Relaxed structures from a DFT study of interstitial H near the interface of HfSiO4 on Si(001)

They can include metastable forms and reference structures, such as a clean host or a free molecule. Learned potentials proposed many of the starting structures, and made any amorphous part.

A periodic cell (H5Hf19O88Si123, charge -1), relaxed in r2SCAN:
235
Lattice="10.8885 0 0 0 10.8885 0 -1.2979 0.0441 32.6726" pbc="T T T"
O 9.246 1.402 0.137
O 3.672 6.844 0.133
O 0.769 3.938 0.263
Si 4.838 5.727 0.387
Si 5.589 10.2 0.471
Si 8.103 2.488 0.597
Si 2.477 7.837 0.631
Si 10.34 0.305 0.69
Si 2.013 2.965 0.676
Si 10.694 5.183 0.704
Si 7.385 8.593 0.666
Si 6.435 1.231 1.714
Si 3.731 4.115 1.792
Si 6.404 6.809 1.823
Si 3.731 9.482 1.805
Si 9.139 9.554 1.888
Si 9.141 4.05 2.01
Si 0.99 6.714 2.017
Si 0.981 1.398 2.062
Si 5.087 2.664 3.085
Si 7.747 5.455 3.222
Si 10.498 8.162 3.232
Si 2.405 10.854 3.219
Si 7.791 0.016 3.262
Si 2.417 5.397 3.319
Si 5.034 8.114 3.25
Si 10.513 2.741 3.402
Si 6.41 4.038 4.54
Si 3.748 1.356 4.556
Si 9.136 6.799 4.59
Si 1.013 9.508 4.58
Si 6.423 9.506 4.588
Si 9.139 1.348 4.668
Si 1.03 4.079 4.69
Si 3.728 6.786 4.667
Si 5.087 10.887 5.947
Si 2.393 2.684 5.98
Si 7.784 2.735 5.968
Si 5.101 5.402 5.965
Si 10.523 5.463 5.971
Si 2.355 8.165 5.979
Si 7.792 8.155 5.962
Si 10.545 10.867 5.961
Si 1.016 1.333 7.339
Si 6.447 1.356 7.319
Si 3.742 4.062 7.33
Si 9.17 4.087 7.33
Si 0.994 6.811 7.333
Si 6.457 6.776 7.338
Si 3.729 9.532 7.331
Si 9.18 9.509 7.311
Si 5.111 2.72 8.684
Si 10.542 2.718 8.684
Si 2.374 5.442 8.661
Si 7.829 5.438 8.715
Si 5.094 8.158 8.69
Si 10.536 8.169 8.687
Si 2.378 10.88 8.715
Si 7.822 10.879 8.658
Si 9.163 1.348 10.032
Si 3.767 1.372 10.043
Si 1.04 4.088 10.035
Si 3.719 6.794 10.047
Si 6.484 9.521 10.044
Si 6.458 4.069 10.07
Si 9.194 6.819 10.058
Si 1.011 9.504 10.062
Si 5.134 0.015 11.394
Si 7.803 2.683 11.424
Si 2.441 2.76 11.393
Si -0.309 5.463 11.386
Si 5.095 5.453 11.411
Si 2.373 8.147 11.435
Si 7.838 8.168 11.43
Si -0.362 10.877 11.382
Si 1.058 1.36 12.642
Si 9.199 4.092 12.678
Si 3.785 9.534 12.729
Si 6.444 1.337 12.85
Si 3.787 4.105 12.831
Si 1.025 6.785 12.829
Si 6.452 6.808 12.775
Si 9.19 9.54 12.804
Si -0.269 2.741 13.942
Si 2.403 0.025 14.013
Si 7.815 5.384 14.058
Si 5.133 8.228 14.149
Si 5.12 2.737 14.246
Si 2.433 5.464 14.211
Si -0.358 8.16 14.169
Si 7.812 10.851 14.212
Si 9.277 1.434 15.304
Si 1.024 4.024 15.426
Si 9.057 6.809 15.44
Si 1.116 9.547 15.409
Si 3.641 1.367 15.506
Si 6.569 4.062 15.595
Si 3.825 6.861 15.561
Si 6.495 9.478 15.687
Si -0.164 0.179 16.609
Si -0.517 5.301 16.596
Si 5.596 5.87 16.729
Si 8.336 2.96 16.812
Si 2.716 8.527 16.83
Si 4.883 10.784 16.823
Si 1.99 2.428 16.886
Si 7.303 7.534 16.906
O 0.874 1.261 17.348
O 9.337 4.202 17.254
O 3.833 9.639 17.515
H 9.952 10.332 17.638
O 0.31 6.183 17.677
O 5.366 0.804 18.105
O 8.204 2.04 18.12
H 5.218 5.513 18.118
O 2.056 8.214 18.289
O 2.368 2.96 18.364
O 7.634 7.536 18.511
Hf 0.593 7.161 19.327
O 3.177 0.643 19.625
Si 4.81 0.999 19.61
O -0.278 0.451 19.843
O 9.937 8.573 19.777
Hf 3.214 9.422 19.928
Hf 8.872 1.724 19.973
Hf 1.545 2.105 20.013
O 9.831 5.887 20.019
O 4.176 7.733 20.046
O 5.118 2.456 20.212
O -0.08 3.275 20.164
O 4.37 5.053 20.25
O 7.54 0.395 20.314
O 1.976 6.247 20.314
Hf 8.259 7.296 20.384
O 1.294 9.204 20.371
O 8.358 3.64 20.465
Si -0.204 9.844 20.526
O 5.235 10.548 20.486
Si 9.743 4.396 20.747
Si 3.549 6.38 20.725
Si 4.285 3.627 21.011
O 2.74 3.187 21.095
O 7.633 8.999 21.285
Si 6.656 10.374 21.468
O 7.076 6.234 21.654
O 1.437 0.95 21.886
O 9.39 1.662 22.096
O 3.208 9.761 22.059
O -0.591 9.916 22.087
O -0.883 4.751 22.316
O 3.658 6.607 22.299
O 9.335 7.371 22.345
O 4.949 3.883 22.496
O 5.778 9.264 22.623
Si 2.722 0.305 22.721
O 6.972 0.589 22.669
O 3.891 1.364 22.893
Si 8.087 1.685 23.126
Si 9.711 6.061 23.242
Hf 7.393 8.013 23.218
Hf -0.124 0.406 23.333
O 7.444 3.146 23.345
Hf 6.604 5.024 23.341
Hf 4.181 8.198 23.36
O 5.777 6.979 23.915
O 1.91 0.035 24.107
O 8.288 5.933 24.059
O 2.162 7.992 24.087
Hf 4.556 2.712 24.218
O 0.089 6.234 24.202
O 8.978 1.029 24.357
O 7.917 9.175 24.645
O 5.711 1.36 25.012
Si 1.385 6.836 24.953
O -0.164 10.053 24.964
O 5.659 4.373 25.118
O 4.047 9.295 25.147
O 2.999 3.125 25.326
O 2.454 5.668 25.295
Hf 1.81 9.474 25.764
Hf 8.934 10.342 25.815
O 0.987 7.74 26.238
Si 2.536 4.374 26.29
Si 5.995 1.134 26.567
Si 4.601 9.342 26.673
O 7.517 0.665 26.896
O -0.986 1.208 26.987
O 5.754 8.263 27.019
O 1.149 4.245 27.075
O 5.093 10.811 27.09
Hf 5.806 4.455 27.191
O 1.28 10.718 27.228
O 5.802 2.523 27.316
O 3.725 4.536 27.414
O 9.071 9.173 27.379
O 3.227 9.148 27.494
O 7.724 4.797 27.593
Si 0.285 0.848 27.875
O 1.175 2.065 28.521
O 5.286 6.203 28.541
Si 5.893 7.706 28.566
Hf 8.474 1.142 28.676
O 9.642 3.325 28.847
Si 8.762 4.742 28.83
O -0.871 5.81 28.772
Si 8.575 8.909 28.89
Hf 0.661 4.185 29.017
O 7.468 7.713 28.967
O 3.616 0.917 29.11
O 2.023 5.999 29.083
O -0.532 0.335 29.225
O 7.916 10.295 29.424
O 5.424 3.892 29.479
O 5.004 8.625 29.535
Hf 3.771 5.1 29.606
Si 2.377 1.744 29.657
Hf 3.452 9.845 29.651
O 7.323 2.145 29.842
O -0.992 8.537 29.789
O 1.734 8.849 29.889
O 2.547 3.361 29.953
Hf 0.488 6.974 30.055
O 7.845 4.701 30.195
Si 6.711 3.527 30.385
O 1.65 0.662 30.655
Hf 0.24 10.053 30.737
O 0.445 5.221 30.83
O 4.016 5.428 31.542
O 3.917 10.243 31.571
O 6.296 3.345 31.944
O 0.389 8.208 31.905
H 6.5 8.242 31.964
H 1.236 2.386 32.121
O -0.982 10.694 32.114
H 8.806 5.919 32.207

A periodic cell (H5Hf19O88Si123, charge -1), relaxed in r2SCAN:
235
Lattice="10.8885 0 0 0 10.8885 0 -1.2979 0.0441 32.6726" pbc="T T T"
O 0.765 3.802 0.086
O 3.68 6.933 0.096
O 9.211 1.452 0.189
Si 0.141 5.352 0.23
Si 4.806 5.786 0.443
Si 5.61 10.256 0.496
Si 10.314 0.363 0.703
Si 8.137 2.592 0.698
Si 2.014 2.927 0.693
Si 2.542 7.951 0.73
Si 7.38 8.622 0.668
Si 6.453 1.288 1.74
Si 3.691 4.151 1.812
Si 6.429 6.827 1.843
Si 9.35 4.192 1.9
Si 3.811 9.541 1.887
Si 9.144 9.572 1.882
Si 0.994 6.721 1.955
Si 0.975 1.403 2.101
Si 5.077 2.697 3.095
Si 7.823 5.429 3.167
Si 10.501 8.152 3.202
Si 7.798 0.036 3.27
Si 2.387 5.433 3.321
Si 5.077 8.128 3.295
Si 2.416 10.876 3.256
Si 10.492 2.781 3.388
Si 6.439 4.071 4.513
Si 3.752 1.391 4.579
Si 9.135 6.808 4.578
Si 1.012 9.501 4.572
Si 6.454 9.526 4.617
Si 9.154 1.369 4.666
Si 1.026 4.088 4.691
Si 3.728 6.799 4.671
Si 5.096 0.021 5.955
Si 2.396 2.713 5.995
Si 7.787 2.752 5.959
Si 5.115 5.414 5.953
Si 10.525 5.481 5.967
Si 2.36 8.178 5.985
Si 7.817 8.166 5.974
Si 10.55 10.874 5.955
Si 1.02 1.344 7.338
Si 6.458 1.376 7.322
Si 3.758 4.083 7.335
Si 9.172 4.102 7.326
Si 0.999 6.821 7.336
Si 6.462 6.789 7.336
Si 3.734 9.549 7.333
Si 9.197 9.522 7.321
Si -0.344 2.73 8.682
Si 5.119 2.736 8.689
Si 7.832 5.45 8.715
Si 2.383 5.457 8.664
Si -0.34 8.179 8.696
Si 5.1 8.172 8.69
Si 2.383 10.896 8.717
Si 7.832 10.893 8.659
Si 3.774 1.385 10.046
Si 9.169 1.362 10.036
Si 1.046 4.098 10.033
Si 6.491 9.534 10.044
Si 6.466 4.082 10.075
Si 3.726 6.808 10.051
Si 9.2 6.829 10.06
Si 1.021 9.517 10.068
Si 5.141 0.026 11.397
Si 7.81 2.694 11.43
Si 2.446 2.771 11.395
Si -0.303 5.472 11.388
Si 5.101 5.465 11.415
Si 2.381 8.159 11.442
Si 7.843 8.179 11.432
Si -0.357 10.888 11.385
Si 1.064 1.369 12.645
Si 9.207 4.101 12.684
Si 3.793 9.546 12.733
Si 3.792 4.114 12.834
Si 1.03 6.795 12.832
Si 6.458 6.819 12.778
Si 9.195 9.55 12.808
Si 6.45 1.347 12.855
Si -0.263 2.748 13.947
Si 2.407 0.035 14.018
Si 7.821 5.393 14.062
Si 2.437 5.471 14.214
Si -0.353 8.17 14.175
Si 5.139 8.239 14.152
Si 7.819 10.86 14.219
Si 5.123 2.744 14.25
Si 9.286 1.442 15.313
Si 1.03 4.03 15.432
Si 9.064 6.817 15.446
Si 1.122 9.557 15.418
Si 3.644 1.373 15.513
Si 6.574 4.068 15.598
Si 3.832 6.867 15.562
Si 6.5 9.486 15.693
Si -0.154 0.191 16.623
Si -0.516 5.303 16.598
Si 5.601 5.877 16.732
Si 8.339 2.967 16.816
Si 2.722 8.528 16.831
Si 4.884 10.789 16.827
Si 1.996 2.438 16.895
Si 7.306 7.54 16.906
O 9.34 4.208 17.267
O 0.88 1.271 17.378
O 3.834 9.643 17.536
O 0.313 6.181 17.686
H 9.96 10.342 17.651
O 5.363 0.813 18.111
O 8.206 2.049 18.129
H 5.224 5.526 18.123
O 2.069 8.209 18.298
O 2.375 2.97 18.377
O 7.632 7.537 18.518
Hf 0.595 7.16 19.327
O 3.172 0.644 19.635
Si 4.805 0.999 19.613
O 9.936 8.568 19.783
O -0.283 0.454 19.856
Hf 3.21 9.417 19.902
Hf 8.866 1.725 19.974
Hf 1.541 2.1 20.005
O 9.828 5.885 20.025
O 4.173 7.733 20.075
O 5.117 2.45 20.225
O -0.092 3.266 20.164
O 7.541 0.386 20.312
O 4.359 5.05 20.25
O 1.968 6.248 20.332
Hf 8.262 7.294 20.377
O 1.293 9.213 20.369
O 8.345 3.638 20.476
Si -0.206 9.844 20.527
O 5.232 10.541 20.48
Si 9.736 4.39 20.744
Si 3.541 6.374 20.736
Si 4.277 3.624 21.011
O 2.736 3.175 21.103
O 7.634 8.994 21.287
Si 6.651 10.366 21.454
O 7.079 6.232 21.666
O 1.427 0.95 21.904
O 9.37 1.664 22.118
O 3.206 9.76 22.06
O -0.599 9.909 22.089
O 9.995 4.736 22.315
O 3.66 6.583 22.313
O 9.334 7.366 22.359
O 4.954 3.887 22.493
O 5.774 9.251 22.616
Si 2.712 0.297 22.728
O 6.951 0.574 22.664
O 3.893 1.346 22.913
Si 8.062 1.666 23.139
Si 9.706 6.046 23.239
Hf 7.39 8.013 23.215
Hf -0.138 0.392 23.34
Hf 6.595 5.045 23.346
Hf 4.172 8.197 23.339
O 7.371 3.105 23.384
O 5.778 6.971 23.912
O 2.134 8.002 24.038
O 8.293 5.908 24.068
O 1.903 10.908 24.119
Hf 4.656 2.671 24.189
O 0.096 6.197 24.192
O 8.951 0.993 24.364
O 7.892 9.149 24.674
Si 1.402 6.821 24.897
O 5.748 1.3 25.028
O -0.182 10.017 24.964
O 5.68 4.386 25.163
O 2.512 5.671 25.201
O 4.041 9.238 25.161
O 3.086 3.112 25.29
Hf 1.812 9.437 25.754
Hf 8.924 10.317 25.828
Si 2.612 4.382 26.186
O 1.025 7.677 26.219
Si 5.983 1.103 26.594
Si 4.588 9.295 26.694
O 7.509 0.66 26.933
O -0.996 1.187 26.947
O 1.145 4.251 26.884
O 5.729 8.206 27.056
O 5.097 10.763 27.101
Hf 5.797 4.44 27.221
O 1.258 10.658 27.215
O 5.744 2.508 27.315
O 3.68 4.584 27.416
O 9.062 9.161 27.418
O 3.21 9.117 27.504
O 7.72 4.774 27.678
Si 0.269 0.807 27.829
O 1.2 2.043 28.4
O 5.257 6.176 28.617
Si 5.871 7.683 28.615
Hf 8.472 1.13 28.693
Hf 0.693 4.145 28.745
O 9.657 3.259 28.831
Si 8.754 4.661 28.923
Si 8.552 8.906 28.927
O -0.814 5.671 28.977
O 7.451 7.701 29.003
O 3.604 0.9 29.089
O -0.532 0.342 29.191
O 1.807 5.794 29.406
O 5.374 3.849 29.537
O 7.903 10.291 29.454
Si 2.361 1.735 29.601
O 4.975 8.608 29.569
Hf 3.768 5.062 29.693
Hf 3.432 9.837 29.696
O 7.283 2.115 29.836
O 2.466 3.352 29.9
O -1.022 8.541 29.854
O 1.697 8.852 29.892
O 7.835 4.615 30.265
Hf 0.422 7.099 30.253
Si 6.67 3.465 30.45
O 1.629 0.709 30.627
Hf 0.222 10.152 30.793
O 3.97 5.418 31.585
O -0.143 5.952 31.632
O 3.876 10.267 31.593
O 6.236 3.32 31.989
H 6.484 8.27 31.961
O 0.487 8.521 32.038
O -1.061 10.856 32.043
H 1.392 2.288 32.244
H 8.467 5.893 32.309

A periodic cell (H5Hf19O88Si123, charge +1), relaxed in r2SCAN:
235
Lattice="10.8885 0 0 0 10.8885 0 -1.2979 0.0441 32.6726" pbc="T T T"
O 1.188 4.092 0.041
O 3.573 6.801 0.038
O 9.253 1.44 0.131
Si 4.829 5.777 0.424
Si 5.622 10.238 0.435
Si 8.114 2.503 0.644
Si 0.152 5.25 0.592
Si 7.434 8.655 0.622
Si 10.347 0.359 0.706
Si 2.23 2.965 0.701
Si 2.551 7.912 0.721
Si 6.467 1.248 1.749
Si 9.287 4.164 1.821
Si 6.439 6.887 1.792
Si 3.827 9.542 1.838
Si 3.835 4.159 1.881
Si 9.179 9.585 1.887
Si 1.034 1.463 2.023
Si 1.096 6.768 2.087
Si 5.176 2.696 3.14
Si 7.853 5.512 3.123
Si 2.455 0.028 3.208
Si 10.54 8.205 3.243
Si 7.839 0.04 3.277
Si 10.579 2.842 3.332
Si 5.106 8.162 3.277
Si 2.497 5.429 3.381
Si 6.534 4.096 4.51
Si 3.797 1.398 4.572
Si 9.204 1.426 4.618
Si 9.179 6.835 4.58
Si 6.483 9.547 4.619
Si 1.072 9.559 4.569
Si 1.076 4.117 4.703
Si 3.805 6.84 4.695
Si 10.6 0.045 5.932
Si 5.133 0.038 5.961
Si 2.439 2.72 5.99
Si 7.86 2.783 5.961
Si 5.195 5.442 5.951
Si 10.565 5.505 5.971
Si 2.411 8.217 5.983
Si 7.847 8.186 5.971
Si 1.063 1.371 7.345
Si 6.503 1.405 7.307
Si 3.809 4.106 7.311
Si 9.226 4.127 7.34
Si 1.042 6.857 7.324
Si 3.778 9.574 7.345
Si 9.237 9.564 7.291
Si 6.515 6.813 7.351
Si 7.87 0.03 8.647
Si 2.428 5.481 8.644
Si 2.42 0.028 8.722
Si -0.298 2.754 8.691
Si 5.16 2.76 8.677
Si 7.878 5.471 8.725
Si -0.306 8.216 8.676
Si 5.14 8.191 8.695
Si 3.813 1.411 10.039
Si 9.203 1.383 10.031
Si 1.092 4.127 10.027
Si 3.759 6.828 10.047
Si 6.53 9.56 10.038
Si 6.499 4.104 10.072
Si 9.241 6.862 10.053
Si 1.052 9.539 10.065
Si -0.33 0.018 11.382
Si 5.174 0.047 11.39
Si 7.838 2.712 11.425
Si 2.481 2.793 11.389
Si -0.265 5.5 11.378
Si 5.129 5.482 11.411
Si 2.409 8.177 11.436
Si 7.876 8.202 11.427
Si 1.092 1.39 12.635
Si 9.236 4.125 12.668
Si 3.82 9.567 12.723
Si 3.819 4.132 12.832
Si 1.058 6.816 12.831
Si 6.484 6.841 12.769
Si 9.221 9.57 12.807
Si 6.478 1.365 12.852
Si -0.24 2.766 13.934
Si 2.43 0.052 14.009
Si 7.843 5.41 14.047
Si 5.159 8.256 14.144
Si 5.143 2.757 14.246
Si 2.458 5.486 14.209
Si -0.331 8.187 14.172
Si 7.841 10.876 14.218
Si 9.31 1.46 15.304
Si 1.045 4.046 15.423
Si 9.079 6.832 15.435
Si 1.142 9.578 15.411
Si 3.658 1.389 15.51
Si 6.593 4.085 15.582
Si 3.849 6.88 15.552
Si 6.513 9.504 15.689
Si -0.135 0.209 16.621
Si -0.509 5.312 16.587
Si 5.615 5.886 16.721
Si 8.349 2.98 16.802
Si 2.73 8.535 16.823
Si 4.89 10.799 16.828
Si 2.008 2.457 16.892
Si 7.313 7.554 16.888
O 9.351 4.215 17.259
O 0.894 1.288 17.393
O 3.841 9.649 17.534
H 9.974 10.349 17.637
O 0.314 6.192 17.675
O 5.352 0.824 18.115
O 8.194 2.057 18.111
H 5.24 5.534 18.112
O 2.071 8.213 18.29
O 2.377 2.997 18.374
O 7.624 7.548 18.503
Hf 0.575 7.173 19.314
O 3.144 0.648 19.627
Si 4.777 1.005 19.611
O -0.321 0.462 19.849
O 9.905 8.572 19.779
Hf 3.186 9.418 19.878
Hf 8.83 1.737 19.96
Hf 1.508 2.101 19.968
O 9.803 5.892 20.013
O -0.128 3.264 20.147
O 4.147 7.739 20.1
O 5.085 2.452 20.234
O 7.507 0.396 20.313
O 4.322 5.054 20.25
O 1.933 6.255 20.329
O 1.264 9.226 20.345
Hf 8.242 7.301 20.357
O 8.313 3.647 20.472
Si -0.236 9.851 20.512
O 5.196 10.542 20.477
Si 9.709 4.395 20.727
Si 3.504 6.375 20.737
Si 4.229 3.625 21
O 2.691 3.168 21.093
O 7.591 8.991 21.277
Si 6.615 10.366 21.442
O 7.042 6.232 21.66
O 1.381 0.954 21.897
O 9.329 1.667 22.125
O 3.162 9.756 22.059
O -0.631 9.91 22.078
O 9.965 4.737 22.302
O 3.608 6.573 22.321
O 9.291 7.365 22.362
O 4.895 3.89 22.493
O 5.73 9.242 22.615
Si 2.662 0.292 22.714
O 6.909 0.56 22.667
O 3.839 1.342 22.924
Si 8.009 1.666 23.132
Si 9.66 6.036 23.23
Hf 7.338 8.002 23.191
Hf -0.185 0.408 23.308
Hf 6.551 5.05 23.304
Hf 4.122 8.192 23.32
O 7.305 3.099 23.38
O 5.731 6.959 23.899
O 2.067 7.995 24.03
O 8.245 5.889 24.058
O 1.852 10.902 24.108
Hf 4.601 2.672 24.171
O 0.037 6.177 24.207
O 8.895 0.992 24.367
O 7.84 9.119 24.678
Si 1.342 6.812 24.892
O 5.705 1.313 25.024
O -0.226 10.024 24.965
O 5.636 4.388 25.175
O 2.454 5.667 25.223
O 3.961 9.201 25.181
O 3.049 3.111 25.325
Hf 1.732 9.431 25.71
Hf 8.862 10.31 25.784
Si 2.567 4.384 26.201
O 0.974 7.673 26.219
Si 5.925 1.098 26.583
Si 4.536 9.274 26.696
O 7.45 0.645 26.934
O 1.112 4.264 26.948
O -1.041 1.166 26.974
O 5.686 8.194 27.076
O 5.042 10.75 27.077
Hf 5.748 4.424 27.182
O 5.689 2.497 27.329
O 1.217 10.592 27.259
O 3.629 4.597 27.448
O 9.004 9.173 27.413
O 3.189 9.08 27.562
O 7.676 4.744 27.721
Si 0.225 0.757 27.834
O 1.16 1.992 28.412
O 5.215 6.151 28.637
Si 5.824 7.659 28.622
Hf 8.42 1.078 28.673
Hf 0.66 4.077 28.787
O 9.624 3.228 28.854
Si 8.707 4.609 28.944
Si 8.49 8.885 28.901
O 7.409 7.668 29.012
O 3.579 0.822 29.086
O -0.868 5.623 29.137
O -0.578 0.3 29.211
O 7.862 10.256 29.485
Si 2.345 1.673 29.585
O 5.324 3.824 29.563
O 1.672 5.719 29.645
O 4.937 8.569 29.605
Hf 3.742 5.035 29.691
Hf 3.362 9.752 29.65
O 7.269 2.118 29.819
O -1.062 8.489 29.815
O 2.453 3.29 29.891
O 1.594 8.699 29.917
O 7.805 4.605 30.326
Hf 0.299 7.084 30.342
Si 6.618 3.433 30.448
O 1.603 0.626 30.601
Hf 0.184 10.106 30.761
H 8.821 5.769 31.262
O 4 5.397 31.582
O 3.83 10.216 31.558
O 9.558 6.156 31.786
H 6.564 8.291 31.926
O 6.184 3.263 31.981
O 0.356 8.341 32.045
O -1.027 10.78 32.073
H 1.563 2.325 32.228

A periodic cell (H5Hf19O88Si123, charge +1), relaxed in r2SCAN:
235
Lattice="10.8885 0 0 0 10.8885 0 -1.2979 0.0441 32.6726" pbc="T T T"
O 3.537 6.808 0.032
O 1.161 3.907 0.06
O 9.218 1.419 0.162
Si 0.235 5.221 0.436
Si 4.78 5.77 0.394
Si 5.611 10.245 0.421
Si 10.553 0.624 0.549
Si 8.073 2.522 0.632
Si 7.357 8.59 0.605
Si 2.28 2.894 0.727
Si 2.516 7.938 0.695
H 9.992 10.065 1.066
Si 6.463 1.234 1.746
Si 9.307 4.194 1.724
Si 6.39 6.834 1.798
Si 3.83 9.517 1.829
Si 3.836 4.152 1.883
Si 1.095 6.713 2.042
Si 1.087 1.475 2.123
Si 9.005 9.35 2.066
Si 5.168 2.673 3.139
Si 7.854 5.471 3.091
Si 2.463 10.846 3.235
Si 7.827 0.061 3.297
Si 10.544 2.873 3.306
Si 5.097 8.147 3.277
Si 10.562 8.088 3.292
Si 2.495 5.422 3.374
Si 6.537 4.066 4.5
Si 3.789 1.373 4.574
Si 9.223 1.424 4.62
Si 9.152 6.764 4.606
Si 1.061 9.511 4.586
Si 6.481 9.517 4.621
Si 1.072 4.105 4.692
Si 3.805 6.818 4.697
Si 10.599 0.021 5.932
Si 5.199 5.417 5.943
Si 5.128 0.013 5.962
Si 2.428 2.698 5.982
Si 7.856 2.758 5.961
Si 10.56 5.462 5.989
Si 2.408 8.18 5.995
Si 7.843 8.157 5.976
Si 1.063 1.347 7.344
Si 6.5 1.379 7.306
Si 3.805 4.082 7.301
Si 1.035 6.826 7.332
Si 3.774 9.546 7.346
Si 9.233 9.539 7.288
Si 9.22 4.09 7.352
Si 6.509 6.785 7.353
Si 2.426 5.452 8.643
Si 7.865 10.892 8.645
Si -0.301 2.721 8.696
Si 5.155 2.737 8.67
Si 7.875 5.446 8.725
Si -0.309 8.193 8.675
Si 5.135 8.164 8.696
Si 2.42 10.893 8.72
Si 3.811 1.388 10.035
Si 9.198 1.353 10.032
Si 1.09 4.099 10.025
Si 3.754 6.802 10.045
Si 6.526 9.534 10.036
Si 6.493 4.08 10.069
Si 9.238 6.839 10.05
Si 1.049 9.516 10.062
Si 5.171 0.024 11.384
Si 7.834 2.688 11.419
Si 2.48 2.769 11.386
Si -0.267 5.476 11.372
Si 5.125 5.459 11.408
Si 2.405 8.153 11.431
Si 7.872 8.178 11.424
Si -0.332 10.88 11.38
Si 1.09 1.367 12.628
Si 9.232 4.103 12.66
Si 3.817 9.544 12.717
Si 6.475 1.343 12.846
Si 3.816 4.11 12.827
Si 1.055 6.793 12.825
Si 6.48 6.819 12.764
Si 9.218 9.545 12.802
Si -0.242 2.746 13.924
Si 2.428 0.03 14
Si 7.84 5.389 14.04
Si 5.156 8.235 14.138
Si 5.141 2.736 14.238
Si 2.456 5.465 14.203
Si -0.334 8.163 14.165
Si 7.838 10.854 14.209
Si 9.306 1.44 15.29
Si 1.042 4.027 15.413
Si 9.075 6.811 15.428
Si 1.139 9.556 15.4
Si 3.656 1.369 15.498
Si 3.846 6.861 15.546
Si 6.591 4.065 15.574
Si 6.511 9.485 15.68
Si -0.141 0.188 16.605
Si -0.509 5.294 16.581
Si 5.612 5.866 16.712
Si 8.348 2.96 16.79
Si 2.728 8.519 16.816
Si 4.889 10.782 16.816
Si 2.004 2.436 16.879
Si 7.31 7.535 16.881
O 9.35 4.196 17.246
O 0.89 1.267 17.366
O 3.841 9.632 17.514
H 9.967 10.329 17.619
O 0.318 6.176 17.662
O 5.351 0.811 18.098
O 8.192 2.03 18.09
H 5.238 5.511 18.103
O 2.065 8.201 18.277
O 2.374 2.978 18.357
O 7.621 7.533 18.492
Hf 0.574 7.157 19.307
O 3.144 0.636 19.608
Si 4.777 0.992 19.595
O -0.319 0.446 19.826
O 9.905 8.558 19.76
Hf 8.832 1.717 19.944
Hf 3.187 9.409 19.88
Hf 1.51 2.093 19.966
O 9.804 5.879 19.996
O -0.124 3.255 20.132
O 4.148 7.726 20.076
O 5.086 2.44 20.217
O 4.329 5.04 20.233
O 7.507 0.379 20.291
O 1.939 6.242 20.315
O 1.263 9.207 20.336
O 8.314 3.631 20.439
Hf 8.239 7.286 20.352
Si -0.237 9.837 20.496
O 5.196 10.529 20.46
Si 9.705 4.381 20.71
Si 3.511 6.362 20.719
Si 4.237 3.613 20.99
O 2.696 3.162 21.079
O 7.594 8.981 21.264
Si 6.616 10.356 21.428
O 7.041 6.22 21.645
O 1.384 0.944 21.873
O 3.167 9.752 22.04
O 9.329 1.658 22.095
O -0.634 9.901 22.059
O 9.953 4.723 22.285
O 3.621 6.561 22.301
O 9.292 7.354 22.34
O 4.899 3.878 22.483
O 6.908 0.561 22.642
O 5.732 9.236 22.598
Si 2.666 0.288 22.696
O 3.838 1.341 22.906
Si 8.012 1.663 23.107
Si 9.659 6.026 23.212
Hf 7.343 7.996 23.184
Hf -0.185 0.398 23.292
Hf 6.552 5.038 23.302
Hf 4.128 8.18 23.307
O 7.323 3.101 23.356
O 5.734 6.956 23.889
O 8.246 5.891 24.044
O 2.07 7.989 23.994
O 1.852 10.896 24.085
Hf 4.589 2.67 24.171
O 0.043 6.169 24.177
O 8.9 0.989 24.337
O 7.833 9.131 24.657
Si 1.347 6.809 24.861
O -0.23 10.015 24.939
O 5.699 1.305 25.004
O 5.632 4.379 25.157
O 2.461 5.664 25.187
O 3.964 9.187 25.161
O 3.035 3.109 25.316
Hf 1.742 9.424 25.686
Hf 8.864 10.317 25.768
Si 2.551 4.391 26.181
O 0.981 7.668 26.187
Si 5.927 1.094 26.565
Si 4.544 9.255 26.676
O 7.463 0.675 26.913
O -1.033 1.189 26.914
O 1.09 4.285 26.91
O 5.674 8.156 27.057
O 5.082 10.718 27.055
Hf 5.733 4.417 27.179
O 1.239 10.623 27.195
O 5.651 2.49 27.3
O 3.608 4.614 27.429
O 8.999 9.176 27.386
O 3.192 9.089 27.54
O 7.647 4.713 27.729
Si 0.238 0.782 27.767
O 1.172 2.016 28.345
O 5.212 6.145 28.644
Si 5.827 7.651 28.614
Hf 8.437 1.101 28.652
Hf 0.625 4.087 28.75
O 9.594 3.205 28.873
Si 8.499 8.893 28.881
O 3.605 0.851 29.016
Si 8.667 4.596 28.976
O 7.412 7.681 28.992
O -0.552 0.303 29.136
O -0.902 5.61 29.057
Si 2.364 1.693 29.511
O 5.268 3.8 29.542
O 7.89 10.27 29.468
O 1.637 5.706 29.625
O 4.948 8.576 29.593
Hf 3.384 9.78 29.617
Hf 3.705 5.043 29.661
O 7.21 2.065 29.79
O -1.047 8.503 29.787
O 2.435 3.299 29.862
O 1.657 8.744 29.927
O 7.748 4.544 30.325
Si 6.57 3.393 30.412
Hf 0.195 6.997 30.375
O 1.643 0.634 30.525
Hf 0.251 10.086 30.653
O 3.871 10.27 31.542
O 3.968 5.393 31.569
O -0.935 6.101 31.717
O -0.92 0.113 31.932
O 6.12 3.192 31.949
H 6.627 8.249 31.958
O 0.361 8.473 32.054
H 1.631 2.178 32.312
